| Crystal | Space group | Theory | Result |
|---|---|---|---|
| CrGeOS | Imm2 | r²SCAN+rVV10 | formation energy -0.87 eV atom⁻¹ |
| Sc-Mg-Pt compound ScMg₂Pt₃ | P4/mmm, no. 123 | r2SCAN | per-atom electron population of the occupied Sc(3d) states 1.9; mean energy of the filled scandium 3d states measured from the Fermi level -3.18 eV; per-atom electron population of the occupied Pt(5d) states 9.3; mean energy of the filled platinum 5d states measured from the Fermi level -3.56 eV |
| Sc-Pt-Zn compound Sc₃Pt₂Zn₉ | Immm, no. 71 | r2SCAN | small-sphere absorption in water over the 400–700 nm range 21 μm²/μm³; small-sphere absorption in water over the 700–1350 nm range 4.4 μm²/μm³ |
| potassium thallium gold oxide KTl₂AuO₂ | Pnnm, no. 58 | r²SCAN+rVV10 | mean net atomic charge of K from Bader analysis 0.82 e; mean net atomic charge of Tl from Bader analysis 0.57 e; mean net atomic charge of Au from Bader analysis 0.25 e; mean net atomic charge of O from Bader analysis -1.11 e |
| Sc4PtZn3 | Pmmm | r2SCAN | single-crystal elastic constant C11 142 GPa; single-crystal elastic constant C12 74.5 GPa; single-crystal elastic constant C13 76.9 GPa; single-crystal elastic constant C22 173 GPa; single-crystal elastic constant C23 31.2 GPa; single-crystal elastic constant C33 177 GPa |
| rubidium neptunium zirconium oxide Rb₂NpZrO₆ | Fm-3m, no. 225 | r²SCAN+U | principal EFG component Vzz at the Rb site 0.00 ×10²¹ V/m²; principal EFG component Vzz at the Np site 0.00 ×10²¹ V/m²; principal EFG component Vzz at the Zr site -0.007 ×10²¹ V/m²; asymmetry parameter of the electric field gradient at Zr 0.00; absolute value of eQV_zz/h at the zirconium nucleus 0.030 MHz; Zr NQR frequency ν_NQR (highest line) 0.009 MHz |
| cerium manganese iodide CeMn₂I₈ | C2/m, no. 12 | r²SCAN+U+rVV10 | energy above hull (E_hull) 106 meV per atom; ρ 4.22 g/cm³; formation energy E_f calculated with spin–orbit coupling (SOC) -0.953 eV atom⁻¹ |
| Bi₄GeTe₆S | P-3m1, no. 164 | r²SCAN+rVV10 | energy separation between the two highest valence bands 0.13 eV |
| LaTiSbO₆ | Pna2₁, no. 33 | r²SCAN+SOC | spin splitting of the valence band 0.00 meV; magnitude of the conduction-band spin splitting 8 meV |
| TiIBr₂ | Amm2, no. 38 | HSE06 | calculated band-gap energy 2.32 eV |
| Ag₇Te₂S₂ | C2/m, no. 12 | r2SCAN | maximum ρλ over the transport axes 57.3 ×10⁻¹⁶ Ω m² |
| NaBa₄Ga₂B₈O₁₈Br₃ | P4₂nm, no. 102 | r2SCAN | hole effective mass along the c axis 0.32 m_0 |
| stibiocolumbite (NbSbO₄) | - | r²SCAN shifted to the HSE06 gap | direct-transition absorption onset at α = 1 × 10⁴ cm⁻¹ 3.82 eV; calculated absorption onset energy minus bandgap 0.10 eV; direct-transition absorption onset at α = 10 × 10⁴ cm⁻¹ 3.94 eV; absorption coefficient at 589 nm from direct transitions 0.00 per μm; limiting efficiency of a 0.5-micrometre-thick solar cell based on the direct absorption spectrum 0.2 % |
| La₇GeBi₂N₂ | I4/mmm, no. 139 | r²SCAN+rVV10 | La 5d partial density of states at the Fermi level per eV per La atom 1.02; La 4f partial density of states at the Fermi level per eV per La atom 0.13; Ge 4s partial density of states at the Fermi level per eV per Ge atom 0.010; Ge 4p partial density of states at the Fermi level per eV per Ge atom 0.22; Bi 6s partial density of states at the Fermi level per eV per Bi atom 0.006; Bi 6p partial density of states at the Fermi level per eV per Bi atom 0.12 |
| Ca-Cu-Ga compound CaCu₂Ga | P6₃/mmc, no. 194 | r2SCAN | electronic density of states at the Fermi level N(EF) 0.36 per eV per atom |
| 8H-ZnS | P63mc | r2SCAN | single-crystal elastic constant C11 130 GPa; single-crystal elastic constant C12 59.7 GPa; single-crystal elastic constant C13 45.1 GPa; single-crystal elastic constant C33 147 GPa; single-crystal elastic constant C44 30.7 GPa |
| RaLa₂Cr₂TiO₉ | Cmmm, no. 65 | HSE06 | calculated minimum direct energy gap 3.45 eV; calculated fundamental gap including spin–orbit effects 3.45 eV |
| Pb2(C2O4)Cl2 | C2/m | r2SCAN | energy separation between the two highest valence bands 0.10 eV |
| thallium lead tin bromide TlPbSnBr₅ | C2/c, no. 15 | r²SCAN+rVV10 | energy above hull (E_hull) 86 meV per atom; atomization energy per atom 2.92 eV atom⁻¹; ρ 5.23 g/cm³; formation energy E_f calculated with spin–orbit coupling (SOC) -0.821 eV atom⁻¹ |
| C6H3ClN2O4 | P21/c | r²SCAN+rVV10 | formation energy -0.09 eV atom⁻¹ |
| C₁₄H₂₀CaO₂ | Fdd2, no. 43 | r²SCAN+rVV10 | per-atom electron population of the occupied H(1s) states 0.7; VBM-referenced center of mass of the occupied H 1s partial DOS -5.86 eV; per-atom electron population of the occupied C(2p) states 2.9; VBM-referenced center of mass of the occupied C 2p partial DOS -4.62 eV; per-atom electron population of the occupied O(2p) states 4.3; VBM-referenced center of mass of the occupied O 2p partial DOS -5.00 eV |
| Ca3Cu2Al9 | Immm | r2SCAN | dNN(Cu–Al) 2.51 Å; dNN(Al–Al) 2.65 Å; dNN(Ca–Al) 3.14 Å |
| C₁₆H₁₈ClNO | P-1, no. 2 | r²SCAN+rVV10 | per-atom electron population of the occupied N(2p) states 3.1; VBM-referenced center of mass of the occupied N 2p partial DOS -5.77 eV; per-atom electron population of the occupied Cl(3p) states 5.1; VBM-referenced center of mass of the occupied Cl 3p partial DOS -4.08 eV |
| Ni-Ir-Pd compound Ni₆IrPd | P4/mmm, no. 123 | r2SCAN | net magnetic moment μ 0.76 Bohr magnetons per atom |